We ran Meep, on r2SCAN with the gap of HSE06 on Hf3TiNi2Pd2Ge4 in Cmm2, No. 35 and found that its wire-grid polarizer extinction ratio at 365 nm is 49.9 dB and its wire-grid polarizer transmittance at 365 nm is 60 %.
When Na2TaNbO4 in P-6m2 is calculated with HSE06, the computed direct band gap is 2.23 eV.
We ran r2SCAN on GdFeNi4 in Pmma, No. 51 and found that its max. atomic moment is 7.15 μ_B, its magnetisation μ_0M is 0.39 T, its magnitude of the spin polarisation P at the Fermi energy is 50 % and its energy change from FM to the most stable non-FM ordering is -31 meV per magnetic atom. In experiments on GdFeNi4 (P6/mmm), the saturation moment per atom is 0.542 μB.
We ran r2SCAN on Zn2VN3 in Imm2, No. 44 and found that its net spin moment is 0.0 μ_B/atom.
When In2GaS4 in Fd-3m, No. 227 is calculated with r2SCAN, the computed bandgap energy is 0.0 eV.
We ran r2SCANh on ZrWO5 in P-1, No. 2 and found that its net spin moment is 0.0 μ_B/atom.
We ran r2SCAN on YAl in Cmcm, No. 63 and found that its bulk modulus B is 60 GPa.
When cubic BN is calculated with HSE06, the computed bandgap energy is 5.8 eV. As measured, it has a band gap of 6.4 eV (zincblende, 300 K, indirect).
We ran r2SCAN+rVV10 on Ag2ZnSiTe4 in I-4, No. 82 (temperature: 300) and found that its c-axis lattice thermal conductivity at room temperature from the Boltzmann transport equation with r2SCAN is 0.95 W/(m K).
We ran r2SCAN on Al2SnSi2O8 in C2/c, No. 15 and found that its enthalpy of formation is -2.8 eV atom⁻¹.
When LiGaGeSi4As2 in R3m, No. 160 is calculated with r2SCAN+rVV10, the net spin moment is 0.0 μ_B/atom.
When SbAsSe3 in P2_1/c, No. 14 is calculated with r2SCAN, the shear elastic modulus is 9 GPa and the E is 22 GPa.
When Ti2C in R-3m is calculated with r2SCAN, the average volume per atom is 13 Å3/atom.
When LaInSb2 in Pnma, No. 62 is calculated with r2SCAN, the bulk modulus B is 55 GPa.
We ran r2SCAN+rVV10 on Y3Pd7Au2 in P2/m, No. 10 and found that its ρ is 11.26 g cm⁻³, its formation energy with respect to competing phases is -7 meV/atom, its crystal binding energy relative to isolated atoms is 5.22 eV atom⁻¹ and its N(E_F) is 0.13 per eV per atom.
We ran HSE06 on Ag2BeSiS4 in I-4, No. 82 and found that its enthalpy of formation is -0.7 eV atom⁻¹.
When PbTe in P6_3/mmc, No. 194 is calculated with r2SCAN+rVV10, the bulk modulus B is 44 GPa. Experimentally, PbTe (cubic, Fm-3m) has a bulk modulus of 41 GPa (polycrystal, 293 K).
When the ReSi (20-21) surface in P-6m2, No. 187 is calculated with r2SCAN, the γ_surf is 2.7 J/m2.
When the Ca3Mg6SnGeSi3 (10-13) surface in P6_3, No. 173 is calculated with r2SCAN (remark: may be polar), the γ_surf is 0.9 J/m2.
We ran r2SCAN on BeGaHfN3 in Cc, No. 9 and found that its average volume per atom is 11 Å3/atom.
When GaGeSe in P-3m1, No. 164 is calculated with HSE06, the n-type Fermi surface complexity factor N_v*K* from HSE06 is 0.9, the smallest principal electron effective mass (HSE06) is 0.12 m₀, the m_e* (HSE06, heaviest direction) is 0.14 m₀, the minimum same-k energy spacing from the lowest conduction band to the next near the conduction band minimum in HSE06 is 1.05 eV, the assured HSE06 conduction-band complexity factor is 0.9 and the assured conduction-band density of states effective mass at the HSE06 level is 0.13 m₀.
When Nd14Cu2P6S7 in Pmmm, No. 47 is calculated with r2SCAN, the average volume per atom is 24 Å3/atom.
When Ca4ScN3 in R-3m, No. 166 (spin-orbit: if heavy) is calculated with phonons alone in r2SCAN, at 300 K, the phonon-limited electrical resistivity at room temperature (r2SCAN, including any spin-orbit correction) is 7.61 μΩ·cm and the r2SCAN electron mean free path at room temperature, including any spin-orbit correction is 50.9 nm.
We ran r2SCAN on CaAg7Al5 in Imm2, No. 44 and found that its width of the hyperbolic energy window is 0.00 eV, its chroma is 0.0, its lightness in CIE L*a*b* colour space is 85, its redness (a*) is 0.00, its b* (yellowness/blueness) is 0.0 and its minimum plasma energy over polarizations is 3.75 eV.
When Ga2Te5 in P4/nnc, No. 126 (temperature: 300) is calculated with derived from AMSET without the carriers' screening of phonons (r2SCAN's bands fitted to HSE06's, with spin-orbit coupling), and from the phonons' Boltzmann equation (r2SCAN+rVV10), the p-type zT_max at 600 K with κ_lat extrapolated from 300 K is 0.49.
We ran r2SCAN on the Li2YScSe2S2 (0001) surface in R-3m, No. 166 (remark: may be polar) and found that its γ_surf is 1.1 J/m2.
We ran r2SCAN+rVV10 on Cd2AsP in P2_1/c, No. 14 and found that its ρ is 6.14 g cm⁻³, its formation energy with respect to competing phases is 29 meV/atom and its crystal binding energy relative to isolated atoms is 2.45 eV atom⁻¹.
We ran Boltzmann equation in the hybrid HSE06 on Au3Ge2Si3P6 in I-43m, No. 217 (temperature: 300) and found that its average lattice thermal conductivity at room temperature (HSE06) is 0.50 W/(m K), its smallest principal value of the HSE06 BTE lattice thermal conductivity tensor at room temperature is 0.50 W/(m K), its max/min LTC anisotropy at room temperature (DFT-HSE06 + BTE) is 1.00, its mean phonon Γ/ω (HSE06, 300 K) is 6.1 % and its relative weight of the Wigner coherence term in κ_lat at room temperature (BTE with the HSE06 hybrid functional) is 46.00 %.
We ran r2SCAN on Fe2RuBe2Si3 in P4/mmm, No. 123 and found that its computed bandgap energy is 0.0 eV.
We ran r2SCAN on the Ti2Tc2C3 (201) surface in C2/m, No. 12 and found that its electron work function is 4.3 eV.
We ran r2SCAN, for the best-conducting or the mean polarisation on Na2Li2NbO4 in P2/c and found that its lowest plasmon energy ħω_p (highest-conductivity or averaged polarization) is 1.89 eV.
When La2Ge in I4/mmm, No. 139 is calculated with r2SCAN, the ρ is 6.37 g cm⁻³, the formation energy with respect to competing phases is 40 meV/atom, the crystal binding energy relative to isolated atoms is 4.64 eV atom⁻¹ and the N(E_F) is 0.87 per eV per atom.